[RPBE//r²SCAN+rVV10] clean Ge(100)-p(2×2) with buckled dimers, etch step (*Ge)2(*GeF)GeF → the surface without it + GeF2(g) (GeF2 leaving, with its neighbour's F; once the site has reacted with 1 F2), in-plane supercell area: 1.28 nm2 (remark: not checked against measurements; for the first to leave a perfect terrace; it's only for a move to another site): surface reaction energy before product desorption = 1.53 eV
[r²SCAN+rVV10] amorphous Al2O3 with 7.2 F per nm², O atom (bonded to H and C; donating an H bond to F) of intact adsorbed acetylacetone (enol), coverage 0.90 per nm² (remark: one small patch, and a learned potential made the glass; the surface is metastable, as it has a lower form): bonded O–H distance = 1.00 angstrom, bonded O–C distance = 1.30 angstrom, H···acceptor distance of the hydrogen bond donated to F = 1.47 angstrom, height above the topmost non-hydrogen atom of the adsorbate-free surface = 0.5 angstrom
[r²SCAN+rVV10] bare TiC(100) slab, MoCl5 adsorbed, 1.21 nm² periodic slab model (remark: not checked against measurements): adsorption energy for molecular (undissociated) adsorption, negative if favourable = -4.36 eV
[DD-PBE0] interstitial H in a non-crystalline In-Ga-Zn mixed oxide (In:Ga:Zn = 5:1:6 by moles of metal) (remark: a learned potential made the glass; not checked against measurements): site-to-site standard deviation of the charge transition level ε(+1/-1) with the -1 state restricted to the hydride = 0.16 eV
[HSE06 on r²SCAN geometries] amorphous InGaZnO4, O atom (bonded to 3 In and 1 Ga; 2.92 Å from the defect) at interstitial H (charge +1; as a hydroxyl; nearest metals In at 2.5 Å, In at 2.7 Å, Ga at 2.7 Å, Ga at 2.9 Å and In at 3.1 Å) (remark: such values missed their lab check; a learned potential made the glass): ¹⁷O C_Q = -1.54 MHz
[optB88-vdW//rev-vdW-DF2] step in which adsorbed TaBr₅ and adsorbed AlCl₂ react to give adsorbed TaBr₄ and adsorbed AlBrCl₂ on Al-terminated Al₃Ta(110) (remark: the same calculation in rev-vdW-DF2 missed its lab check; further bonds break past the saddle; the top lies below the separated reactants or products): E_a relative to separately adsorbed reactants = -0.04 eV
[r²SCAN+rVV10 on rescaled rev-vdW-DF2 geometries] I in place of one N atom 4.3 Å below the TiN(100) surface (remark: the same calculation in rev-vdW-DF2 missed its lab check on pure metals; run without spin, though it may be magnetic): substitution energy (I taken from gaseous HI minus ½ H2, N returned to gaseous NH3 minus 3/2 H2) = 10.98 eV
[ωB97M-V/SMD//B3LYP-D4] Ge–H bond scission by HF₂⁻(aq) in the SiGe model cluster GeH(SiH₃)₂–H, 3 additional explicit water molecules, 1 M etchant, direct pathway without adduct formation (remark: this method missed its lab check): ΔG_RC relative to isolated reactants (T = 25 °C) = 25.7 kJ/mol, Gibbs energy of the transition state relative to the separated reactants (2 Ge-F bonds form, Ge-H breaks and H transfer, 25 °C) = 134.4 kJ/mol, ΔG(separated reactants → product complex) at 25 °C = 21.9 kJ/mol
[CCSD(T)//ωB97X-D3(BJ)] gas-phase dissociative ionization e⁻ + SiH3(NHtBu) → SiH2(NHtBu)⁺ + H + 2 e⁻ (remark: not checked against measurements): thermodynamic threshold (T = 0 K) = 10.01 eV
[one-shot HSE06 on r²SCAN+rVV10 orbitals and geometries] freestanding (-101)-oriented monoclinic Hf₀.₅Zr₀.₅O₂ (P21/c) thin film with a thickness of 10 cation layers, Hf/Zr/Hf/Zr plane sequence, bare faces (remark: not checked against measurements; the k-mesh can miss a band edge): mean ionization potential (IP) of the top and bottom surfaces = 7.64 eV, E_vac − E_CBM averaged over both faces = 2.05 eV, calculated energy gap (counting any surface states) = 5.59 eV
[PBEsol] bare (0001) facet of β-phase Si₃N₄, band of the rock of CH2 bonded to C and N (mixed with the rock of CH3 bonded to C; 3 modes per cell) at the reacting site after the step Hf(NEtMe)4 → Hf(NEtMe)3* + NEtMe*, slab model with a cell area of 1.5 nm² (remark: such values missed their lab check in r2SCAN+rVV10; the product may have lower forms): harmonic vibrational frequency (intensity-weighted average) = 750 cm⁻¹
[r²SCAN+rVV10 on r²SCAN geometries] Cu atom dissolved interstitially in amorphous La₂O₃, q = +1 e, averaged over the simulation cells (remark: not checked against measurements; a learned potential made the glass; a lower path may be missing): barrier to diffuse 10 Å from its lowest-energy site = 2.53 eV
[ωB97M-V//ωB97X-D3(BJ)] gas-phase dissociation Te(iPr)2 → Te(iPr) + iPr (remark: not checked against measurements; a structure keeps a stray imaginary mode): dissociation energy at 0 K = 2.02 eV
[r2SCAN] Ir (Fm-3m, cubic), I interstitial defect, energetically preferred site, I with 6 neighboring Ir, referenced to I2 gas (remark: not checked against measurements; the small cell strains the interstitial, raising its energy): dissolution energy neglecting zero-point vibrations = 12.73 eV, ZPE-corrected solution energy = 12.77 eV
[ωB97M-V//PBE0-D3(BJ) in PySCF] the gas-phase reaction BMe3(PMe3) → BMe3 + PMe3 (remark: this method missed its lab check): BDE at 298 K = 68.1 kJ/mol
[B2GP-PLYP-D3(BJ)//ωB97X-D3(BJ)] loss of O⁻ from Si(O)H(OH) on gas-phase electron attachment to leave neutral SiH(OH) (remark: not checked against measurements): thermodynamic threshold (T = 0 K) = 4.94 eV